First-principles data

r2SCAN with HSE06's shift predicts that a-In–Ge–Sb–Se (20 at.% In, 20 at.% Ge, 15 at.% Sb and 45 at.% Se) (remark: a learned potential made the glass) has a refractive index at 1550 nm of 4.086.
r2SCAN+rVV10 predicts that a-Si-La-O-N (cation ratio Si:La = 63:37, N/(N+O) = 0.3) (remark: a learned potential made the glass) has a density of 4.329 g/cm³, a Young's modulus of 91.0 GPa, a mean coordination of the cations of 5.07, a mean bond length of 2.109 Å and a formation energy of -2.69 eV/atom.
r2SCAN+rVV10 predicts that a-Hf0.69Ta0.31Ox (remark: a learned potential made the glass) has a density of 9.126 g/cm³, a Young's modulus of 140 GPa, a mean coordination of the cations of 6.39, a mean bond length of 2.073 Å and a formation energy of -3.50 eV/atom.
r²SCAN predicts that a-Ga–Si–Se–S (25 at.% Ga, 25 at.% Si, 22 at.% Se and 28 at.% S) (remark: a learned potential made the glass) has a static dielectric constant of 11.3.
r2SCAN with HSE06's shift gives amorphous Si69B31 oxynitride with 56% N (remark: a learned potential made the glass) a theoretical Tauc gap of 4.82 eV and a refractive index at 633 nm of 1.762.
r²SCAN gives a-Al0.32La0.31Si0.25Zr0.12Ox (remark: a learned potential made the glass) a static dielectric constant of 13.9.
r2SCAN+rVV10 gives a-Si-Al-O-N (cation ratio Si:Al = 95:5, N/(N+O) = 0.72) (remark: a learned potential made the glass) a density of 2.910 g/cm³, a Young's modulus of 209 GPa, a mean coordination of the cations of 4.02, a mean bond length of 1.723 Å and a formation energy of -1.51 eV/atom.
r²SCAN predicts that a-Si-Al-B-O-N (cation ratio Si:Al:B = 88:7:5, N/(N+O) = 0.63) (remark: a learned potential made the glass) has a static dielectric constant of 7.22.
r2SCAN with HSE06's shift predicts that amorphous Ge84Pb16 oxide (remark: a learned potential made the glass) has a theoretical Tauc gap of 4.34 eV and a refractive index at 633 nm of 1.797.
r2SCAN+rVV10 gives amorphous Si52B48 oxide (remark: a learned potential made the glass) a density of 2.037 g/cm³, a Young's modulus of 37.4 GPa, a mean coordination of the cations of 3.51, a mean bond length of 1.517 Å and a formation energy of -2.76 eV/atom.
r²SCAN predicts that a-Nb0.5La0.35Hf0.15Ox (remark: a learned potential made the glass) has a static dielectric constant of 24.4.
HSE predicts that a-Ge–Si–As–S (18 at.% Ge, 15 at.% Si, 27 at.% As and 40 at.% S) (remark: a learned potential made the glass) has a theoretical gap without tail states of 2.21 eV.
r2SCAN+rVV10 predicts that a-Zn0.56Ge0.3Sn0.14Ox (remark: a learned potential made the glass) has a density of 5.392 g/cm³, a Young's modulus of 93.1 GPa, a mean coordination of the cations of 4.65, a mean bond length of 1.949 Å and a formation energy of -1.68 eV/atom.
r2SCAN+rVV10 predicts that a-TaSiOx (Ta:Si = 78:22) (remark: a learned potential made the glass) has a density of 6.436 g/cm³, a Young's modulus of 86.2 GPa, a mean coordination of the cations of 5.21, a mean bond length of 1.890 Å and a formation energy of -3.00 eV/atom.
r2SCAN with HSE06's shift gives a-Zn0.69Ga0.19Sn0.12Ox (remark: a learned potential made the glass) a refractive index at 633 nm of 2.034.
r2SCAN+rVV10 predicts that a-Zn0.67Ge0.28Al0.05Ox (remark: a learned potential made the glass) has a density of 5.034 g/cm³, a Young's modulus of 92.5 GPa, a mean coordination of the cations of 4.36, a mean bond length of 1.923 Å and a formation energy of -1.73 eV/atom.
r²SCAN predicts that a-Hf-Al-O-N (cation ratio Hf:Al = 62:38, N/(N+O) = 0.22) (remark: a learned potential made the glass) has a static dielectric constant of 16.2.
r2SCAN+rVV10 gives a-Ti0.5La0.44Hf0.06Ox (remark: a learned potential made the glass) a density of 5.344 g/cm³, a Young's modulus of 84.2 GPa, a mean coordination of the cations of 6.27, a mean bond length of 2.235 Å and a formation energy of -3.59 eV/atom.
r2SCAN with HSE06's shift gives amorphous silicon-boron-carbon-nitrogen (9 at.% Si, 39 at.% B, 27 at.% C and 25 at.% N, density 2.961 g/cm³) (remark: a learned potential made the glass; this method failed a lab check: refractive index) a refractive index at 633 nm of 2.799.
r²SCAN gives a-Si–C–O–H (43 at.% Si, 40 at.% C, 9 at.% O and 8 at.% H, density 2.671 g/cm³) (remark: a learned potential made the glass) a static dielectric constant of 9.85.
r²SCAN gives amorphous Fe56Co24P20 (remark: a learned potential made the glass) a density of 7.401 g/cm³, a mean coordination of 12.3, a mean bond length of 2.542 Å and a formation energy of -0.122 eV/atom.
r2SCAN with HSE06's shift predicts that a-SiNH (atomic ratio Si:N:H = 36:37:27, density 2.754 g/cm³) (remark: a learned potential made the glass; this method failed a lab check: refractive index) has a refractive index at 633 nm of 2.169.
r2SCAN with HSE06's shift gives a-Ta0.52Bi0.48Ox (remark: a learned potential made the glass) a theoretical Tauc gap of 3.90 eV and a refractive index at 633 nm of 2.259.
r²SCAN gives amorphous Fe–Ti–P alloy (64 at.% Fe, 12 at.% Ti and 24 at.% P) (remark: a learned potential made the glass) a density of 6.540 g/cm³, a mean coordination of 12.0, a mean bond length of 2.593 Å and a formation energy of -0.284 eV/atom.
r²SCAN predicts that amorphous Fe–Co–B–C alloy (55 at.% Fe, 30 at.% Co, 10 at.% B and 5 at.% C) (remark: a learned potential made the glass) has a density of 7.760 g/cm³, a mean coordination of 12.2, a mean bond length of 2.479 Å and a formation energy of 0.0855 eV/atom.
r2SCAN+rVV10 gives amorphous Ge28Sb22S50 (remark: a learned potential made the glass) a density of 3.993 g/cm³, a Young's modulus of 28.1 GPa, a mean coordination of 2.80, a mean bond length of 2.433 Å and a formation energy of -0.161 eV/atom.
r2SCAN+rVV10 predicts that a-Hf-Al-O-N (cation ratio Hf:Al = 91:9, N/(N+O) = 0.5) (remark: a learned potential made the glass) has a density of 9.685 g/cm³, a Young's modulus of 171 GPa, a mean coordination of the cations of 5.84, a mean bond length of 2.123 Å and a formation energy of -2.64 eV/atom.
r2SCAN+rVV10 predicts that amorphous La61Nb39 oxide (remark: a learned potential made the glass) has a density of 5.679 g/cm³, a Young's modulus of 74.1 GPa, a mean coordination of the cations of 6.54, a mean bond length of 2.322 Å and a formation energy of -3.44 eV/atom.
r2SCAN+rVV10 gives a-Ag–Sb–Se (7 at.% Ag, 35 at.% Sb and 58 at.% Se) (remark: a learned potential made the glass) a density of 5.465 g/cm³, a Young's modulus of 22.7 GPa, a mean bond length of 2.664 Å and a formation energy of -0.172 eV/atom.
r2SCAN+rVV10 gives a-Si0.63Y0.37Ox (remark: a learned potential made the glass) a density of 3.448 g/cm³, a Young's modulus of 77.9 GPa, a mean coordination of the cations of 4.91, a mean bond length of 1.962 Å and a formation energy of -3.29 eV/atom.
r2SCAN with HSE06's shift predicts that a-Si0.55Al0.28Y0.17Ox (remark: a learned potential made the glass) has a theoretical Tauc gap of 6.48 eV and a refractive index at 633 nm of 1.616.
r²SCAN predicts that amorphous Hf-doped ZrO2 (5 cation % Hf) (remark: a learned potential made the glass) has a static dielectric constant of 23.5.